- DyBiO3 (R3c, No. 161): HSE06 mean atomic volume 16.4 A^3/atom
- Bi2FeGaO6 (R3, No. 146): r2SCAN+U heat of formation -1.63 eV per atom
- HfTa2As2Se (P-6m2, No. 187): r2SCAN bulk modulus B 160 GPa
- Tb3PS2 (Immm), wavelength: 555, thickness: 200: PBEsol lowest principal plasma energy 5.32 eV, Ep,mid/Ep,max of the three principal plasma energies 0.93, photon-energy span of the optically clear window above the lowest-lying plasmon mode 0.00 eV, reflectance at 555 nm 12 %, −ε′/ε″ (555 nm) 0.00, L* 45
- BaPrCuS3 (Cmcm), (130) surface: r2SCAN+rVV10 (remark: 4f levels left out) valence band maximum below the vacuum level 4.02 eV
- BaGa2O4 (P21, No. 4): r2SCAN ρ 5.10 g/cm^3, energy above the convex hull of competing phases 7 meV/atom, cohesive energy Ec 5.14 eV per atom
- TlPb2Br5 (I4/mcm, No. 140), carriers: holes: HSE06 smallest HSE06-calculated vertical energy distance from the hole band to the next band near the VB edge 0.05 eV
- LuYCo4 (Immm): r2SCAN highest magnetic moment on any atom 1.63 μB, magnetization 0.00 T, magnitude of the spin polarisation P at the Fermi energy 0.00 %, energetic preference for ferromagnetism over the lowest-lying alternative ordering -42 meV per magnetic atom
- Hf2NH2 (P-3m1): PBEsol bulk modulus B 206 GPa
- KBaInTe2 (R3m, No. 160): r2SCAN bulk modulus B 15 GPa
- TiV2C3 (P21/m, No. 11): PBEsol ρ 5.67 g/cm^3, energy above the convex hull of competing phases 37 meV/atom, DOS at the Fermi level 0.41 per eV per atom
- Cd3Te2S (P3m1, No. 156): derived from AMSET without the carriers' screening of phonons (r2SCAN's bands fitted to HSE06's, with spin-orbit coupling), and from the phonons' Boltzmann equation (r2SCAN+rVV10) ZT_max (n-type, T = 600 K, κph scaled from 300 K) 0.16
- K6MgBr6Cl2 (Fm-3m, No. 225): a fit to the RPA's screening (on r2SCAN's bands) screening parameter μ 1.19 Å⁻¹
- Na7BiMg2HgTeO12 (C2, No. 5): r2SCAN heat of formation -1.74 eV per atom
- Y2ScS3 (P63/mmc, No. 194): r2SCAN heat of formation -2.17 eV per atom
- CuGaSi2AsP3 (P1): r2SCANh electronic dielectric constant 10.67, frequency of the lowest-lying optic mode at the zone centre 109 cm^-1, highest zone-centre phonon wavenumber with the longitudinal-optical (LO) correction 513 cm^-1
- Pb3GeTe3S (R3m, No. 160), temperature: 300, bands: hse06, carriers: holes, doping: 19: strained cells' stresses (r2SCAN+rVV10) longitudinal (P-wave) modulus fed into AMSET 51 GPa
- AcPtPb (P-6m2): r2SCAN+rVV10 mean atomic volume 27.4 A^3/atom
- Y4Cr2NbSbO14 (C2/m, No. 12): r2SCAN+U (remark: the magnetic order is undecided) highest magnetic moment on any atom 2.47 μB, magnetization 0.26 T, energetic preference for ferromagnetism over the lowest-lying alternative ordering -1 meV per magnetic atom
- Sc4SiB4S (P-6m2, No. 187): r2SCAN bulk modulus B 143 GPa
- GeSe2 (P-3m1): r2SCAN+rVV10 ρ 5.55 g/cm^3, cohesive energy Ec 3.33 eV per atom, DOS at the Fermi level 0.075 per eV per atom; vs lab value: GeSe2 (amorphous): density = 4.22 g/cm³; GeSe2 (phase not stated): cohesive energy = 3.14 eV per atom (heats of formation)
- HfZrO4 (P21, No. 4), (111)-oriented surface: r2SCAN (remark: may be polar) surface energy 1.59 J m-2
- Rb2CaSnTe4 (I-42m, No. 121): HSE06 theoretical E_gap 1.93 eV
- Rh3AgIn4 (P4/mmm): r2SCAN net magnetization 0.00 μ_B/atom
- Zr6TaSbO17 (Ima2, No. 46): r2SCAN ρ 6.80 g/cm^3, energy above the convex hull of competing phases -3 meV/atom, cohesive energy Ec 7.05 eV per atom
- HfIr6InB (P4/nmm, No. 129): Meep, on r2SCAN image contrast of the mask's dense lines 95.5 %, mask-induced best-focus difference between two pitches 6.1 nm
- LiBO2 (Pnma, No. 62): r2SCAN ρ 2.16 g/cm^3, energy above the convex hull of competing phases 22 meV/atom, cohesive energy Ec 5.90 eV per atom; vs lab value: LiBO2 (P21/c): density = 2.18 g/cm³
- AlSiS3 (R-3), temperature: 300: Boltzmann equation in r2SCAN+rVV10 average κ_lat (r2SCAN+vdW, 300 K) 13.4 W/m·K, smallest principal value of the lattice thermal conductivity tensor at room temperature from the Boltzmann transport equation with r²SCAN 2.71 W/m·K, ratio of maximum to minimum directional lattice thermal conductivity at room temperature from the Boltzmann transport equation with the r2SCAN functional 6.92, mean relative phonon linewidth at room temperature (BTE, r2SCAN) 1.11 %, fractional contribution of intermode tunnelling to κph at room temperature from the phonon Boltzmann equation in r2SCAN 1.82 %
- delta′-LiAl3, (100)-oriented surface: r2SCAN surface energy 1.02 J m-2
- MgAl6SiSb8 (P-42m): a learned potential, quasi-harmonic to first order, on a structure that the potential relaxed and DFT didn't average linear thermal expansion coefficient at room temperature (machine-learning potential) 4.2 ppm/°C, average coefficient of linear thermal expansion between 300 and 1000 K from a machine-learned interatomic potential 4.8 ppm/°C, MLIP-predicted mode-averaged Gruneisen parameter at room temperature 0.54, (∂P/∂T)_V at room temperature from a machine-learned interatomic potential 0.70 MPa/K, axial thermal expansivity along a at room temperature using a machine-learned force field 4.2 ppm/°C, b-axis CTE at room temperature (ML potential) 4.2 ppm/°C
- CsPbBi (C2221, No. 20): r2SCANh theoretical E_gap 1.55 eV
- Cd4Sb3As (Pc, No. 7): HSE06 theoretical E_gap 0.42 eV